{"compound": "Cu3IBr2", "space_group": "P-3m1", "method": "PBE", "lowest zone-centre optic mode frequency (negative when imaginary) [cm-1]": -60.73}
{"compound": "TiTa2AlC2", "space_group": "P3m1", "system": "shear strain of +1.12% between the [11-20] and [0001] directions", "method": "PBEsol", "calculated bandgap [eV]": 0.00}
{"compound": "ZrPCl", "space_group": "P3m1", "system": "under biaxial strain of +0.8% in the (0001) plane", "method": "PBE+D3(BJ)", "lowest zone-centre optic mode frequency (negative when imaginary) [cm-1]": 131.4, "mean clamped-ion dielectric constant": 9.746, "orientationally averaged refractive index in the long-wavelength limit": 3.122}
{"compound": "MoS2", "system": "ultrathin sheet, uniaxially strained in-plane by +0.8%, normal to a shortest lattice vector", "method": "HSE06@PBE", "calculated minimum vertical band gap [eV]": 2.345}
{"compound": "Ti2N2O", "space_group": "Cmc21", "method": "vdW-DF-cx", "calculated bandgap [eV]": 2.10}
{"compound": "Mg2PdZn", "space_group": "P4/mmm", "system": "+1% strain along the [001] axis, no transverse cell relaxation", "method": "PBEsol", "average distance from each atom to its closest neighbor [Å]": 2.751, "shortest Pd–neighbor distance in the first coordination shell [Å]": 2.725, "longest Pd bond length in the first coordination shell [Å]": 2.725}
{"compound": "In8SnSiO16", "space_group": "P-1", "system": "at 6 gigapascals", "method": "PBE0@PBE", "calculated minimum vertical band gap [eV]": 3.586}
{"compound": "Al2GaAs3", "space_group": "I-4m2", "system": "under biaxial strain of +3% in the (110) plane", "method": "SCAN", "cell volume per atom [Å³/atom]": 23.5}